Calculated properties

Task: estimate the DFT-HSE06 result for MgAs₃P in Pc.
Answer: volume 22.5 Å³/atom

Q: What does SG4 give for BeHgZn₃S₅ in R3m?
A: The volume is 19.3 Å³/atom.